{"formula": "InF3", "sg": "Cmcm", "case": "(1 0 0)-oriented surface", "xc": "r2SCAN", "surface energy [J/m²]": 0.54}
{"formula": "Y3Tl", "sg": "P63/mmc", "case": "(10-11)-oriented surface", "xc": "r2SCAN", "surface energy [J/m²]": 1.04}
{"formula": "stannite-type CuZn2InS4", "case": "(1 0 1)-oriented surface", "xc": "r2SCAN", "surface energy [J/m²]": 0.60}
{"formula": "Mn5Si3-type Y5Si3", "case": "(10-10)-oriented surface", "xc": "r2SCAN", "surface energy [J/m²]": 1.34}
{"formula": "Sc2SbTe", "sg": "P63/mmc", "case": "(10-10)-oriented surface", "xc": "r2SCAN", "surface energy [J/m²]": 0.70}
{"formula": "ordered Sn0.9375Ge0.0625O2", "sg": "Fmmm", "case": "(0 1 1)-oriented surface", "xc": "r2SCAN", "surface energy [J/m²]": 1.43}
{"formula": "Er6CoTe2", "sg": "Amm2", "case": "(010) surface, no spin", "xc": "PBEsol", "surface energy [J/m²]": 0.81}
{"formula": "Zr24P8H", "sg": "P2", "case": "(0 0 1)-oriented surface", "xc": "r²SCAN+rVV10", "surface energy [J/m²]": 2.13}